{"formula": "monoclinic hafnium oxide", "sg": "#14", "case": "complex of a Lu atom occupying a Hf lattice site and a Ta atom occupying a Hf lattice site, charge -1, spin 1/2, about C1 symmetry, nucleus: Hf with 7 O at 2.01 to 2.27 Å, 3.39 Å from the atom with the most spin", "xc": "r²SCAN on HSE06 geometries", "remark": "hardly checked against measurements for such a metal; the isotropic part lacks core polarization", "¹⁷⁷Hf Fermi contact hyperfine interaction [MHz]": 2.58, "¹⁷⁷Hf dipolar HFC A_dip (A∥ = A_iso + 2A_dip) [MHz]": 0.58}
{"formula": "HfZrO4", "sg": "Pc", "case": "Ta on Hf's site next to Y on Zr's site, polar orthorhombic phase, Hf and Zr in alternate (001) planes, charge -1, spin 1/2, about C1 symmetry, nucleus: Hf with 7 O at 2.05 to 2.28 Å, 3.79 Å from the atom with the most spin", "xc": "r²SCAN on HSE06 geometries", "remark": "hardly checked against measurements for such a metal; the isotropic part lacks core polarization", "¹⁷⁷Hf Fermi contact hyperfine interaction [MHz]": 3.02, "¹⁷⁷Hf dipolar HFC A_dip (A∥ = A_iso + 2A_dip) [MHz]": 0.42}
{"formula": "hafnon (hafnium silicate)", "case": "complex of a B atom occupying a Si lattice site and a F atom occupying an O lattice site, charge +1, spin 1/2, about Cs symmetry, nucleus: Hf with 8 O at 2.10 to 2.31 Å, 4.01 Å from the atom with the most spin", "xc": "r²SCAN on HSE06 geometries", "remark": "the isotropic part lacks core polarization", "¹⁷⁷Hf Fermi contact hyperfine interaction [MHz]": -7.40, "¹⁷⁷Hf dipolar HFC A_dip (A∥ = A_iso + 2A_dip) [MHz]": 1.01}